Compound, Space group, Case, Functional, Remark, Result
(11-20)-oriented InAu2SbBi2 surface, R3m, 7.1 Å film, GGA-PBEsol, -, workfunction 4.32 eV
CsK2Br3 (cesium potassium bromide), Immm, "neutral Cs on the K site, 30-atom cell, from the pure elements", PET-OMat-S (machine-learned potential), -, formation enthalpy -0.06 eV
LaPd4Se2, P42/mnm, -, optB88-vdW, -, electronic density of states near the Fermi level (within about 0.4 eV) 0.501 states/eV per atom
In2Se (indium selenide), -, "(001) slab, about 9 Å thick, with Ag for the outermost In", GGA-PBEsol, -, electronic density of states near the Fermi level (within about 0.2 eV) 0.478 states/eV per atom
MoVS3Se, -, nanosheet, LDA+SOC, doubtful, workfunction 6.15 eV
Ba2BiSbO6, C2/m, "(010) surface, 9.0 Å film", DFT-LDA, doubtful: it includes the strain energy of another functional's geometry, specific surface energy 1.26 J m⁻²
Fe-Co compound Fe3Co4, R-3m, "neutral Co-site vacancy (site 1 of 2), 28-atom cell", GGA-PBEsol, -, largest displacement of a host atom 0.083 Å
MoNCl3, P-1, "neutral Mo-site vacancy (site 2 of 2), 40-atom cell, from the pure elements", HSE06 hybrid DFT, doubtful: it includes the strain energy of another functional's geometry, formation enthalpy 7.36 eV
SrSnO2 (strontium tin oxide), Pmmn, -, MS0, -, hole conductivity effective mass (directional harmonic mean) 1.535 m_0
TbIr2Si2, P4/nmm, -, optPBE-vdW, -, calculated energy band gap 0.00 eV
Cr-Co-Ga compound CrCo4Ga3, P4/mmm, "neutral Co-site vacancy (8-fold site), 32-atom cell", r2SCAN+rVV10, doubtful, electronic density of states near the Fermi level (within about 0.4 eV) 0.505 states/eV per atom; spin polarization P close to the Fermi level 41.12 %; M_tot per cell 16.05 μB; maximum atom-resolved spin moment 1.742 μB
HfCoSi (hafnium cobalt silicide), Pnma, "(010) surface plane, 7.6 Å film", DFT-LDA, -, electronic density of states near the Fermi level (within about 0.2 eV) 0.759 states/eV per atom
CaScCu2Ga2, P-3m1, -, TASK, -, calculated energy band gap 0.00 eV
W-Pt compound WPt5, R32, "neutral Pt-site vacancy (next to 9 Pt and 3 W), 24-atom cell, W-rich", r2SCAN meta-GGA, -, formation enthalpy 1.10 eV
(100)-oriented Sr2OPo surface, P4/nmm, 9.6 Å film, DFT-LDA, doubtful: it includes the strain energy of another functional's geometry, specific surface energy 0.71 J m⁻²
CsRbAgSb, P21/m, "K substituting for Rb, 1 in 8", DD-r2SCANH, -, calculated largest energy gap near the Fermi level 2.106 eV; calculated ε(lowest unoccupied) − ε(highest occupied) 2.106 eV
IrF3 (iridium fluoride), R-3c, "(11-20) surface plane, 12.4 Å film", GGA-PBEsol, -, specific surface energy 1.25 J m⁻²
K2MnCl4Br2, I4/mmm, "(101) surface, 22.6 Å film", vdW-DF2, -, total magnetic moment per atom 0.33 μ_B/atom
Cd-In compound Cd3In, P4/mmm, "substitutional Zn on the In site, under +0.8% of biaxial strain in the (001) plane, 25% Zn", GGA-PBEsol, -, lattice constant a 4.482 Å; unit-cell edge length c 4.338 Å; average bond length at the dopant site (12 nearest neighbors) 3.075 Å; ΔV_atom/V_atom -1.539 %
CoAg2Cu, Cm, "Au substituting for Cu, 1 in 9", BEEF-vdW, -, electronic density of states near the Fermi level (within about 0.4 eV) 0.675 states/eV per atom; spin polarization P close to the Fermi level -58.99 %; M_tot per cell 15.07 μB; maximum atom-resolved spin moment 1.764 μB
ThSi2-type YSi2, -, "substitutional Zr on the Y site, 1 in 10", HSE06 hybrid DFT, -, electronic density of states near the Fermi level (within about 0.4 eV) 0.335 states/eV per atom
(010)-oriented Ag2ClBr surface, Fmm2, 17.7 Å film, MGGAC, -, ionization potential 6.54 eV
FeSi-type PtAl, -, "substitutional Si on the Al site, 1 in 16", HSE06 hybrid DFT, -, substitution energy E_sub 0.95 eV
Rh6Zn5B (rhodium zinc boride), Immm, "(010) surface plane, 8.9 Å film", r2SCAN meta-GGA, -, electronic density of states near the Fermi level (within about 0.2 eV) 0.562 states/eV per atom
MnAl2Ge, -, "(001) film, about 8 Å thick (on the ordered crystal's own axes), with In for the outermost Al", GGA-PBEsol, -, total magnetic moment per atom 0.60 μ_B/atom
La2NiGaSi2, Imm2, "(010) surface, 8.4 Å film", GGA-PBEsol, -, mean nearest-neighbor separation 2.528 Å; z_max − z_min of the slab's atomic positions 6.605 Å; shortest interatomic distance d_min 2.238 Å
MgRuO4 (magnesium ruthenium oxide), P2/c, "(001) surface plane, 12.6 Å film", AM05, -, specific surface energy 1.18 J m⁻²
La3Y12Sc, P4/mmm, "Ba substituting for La (site 2 of 2), 1 in 6", GGA-PBEsol, -, electronic density of states near the Fermi level (within about 0.4 eV) 1.575 states/eV per atom
Zr2Ru3PdSi3 (zirconium ruthenium palladium silicide), Amm2, "(110) surface plane, 5.3 Å film", r2SCAN meta-GGA, -, calculated energy band gap 0.00 eV
IrCoGe2 (iridium cobalt germanide), P4/mmm, "(110) surface plane, 8.2 Å film", DFT-LDA, -, total magnetic moment per atom 0.00 μ_B/atom
Hf3VAl2C2 (hafnium vanadium aluminum carbide), P3m1, "neutral Al-site vacancy (next to 6 Al and 6 Hf), 32-atom cell", GGA-PBEsol, -, average nearest-neighbor outward relaxation at the defect site -0.006 Å; largest displacement of a host atom 0.075 Å
NbMoS2Se2, P-6m2, "neutral Se-site vacancy, 24-atom cell", DFT-LDA, "doubtful: the cells may differ in a second way, such as a distortion that only some of them made, so their differences needn't come from the stated change", electronic density of states near the Fermi level (within about 0.4 eV) 0.500 states/eV per atom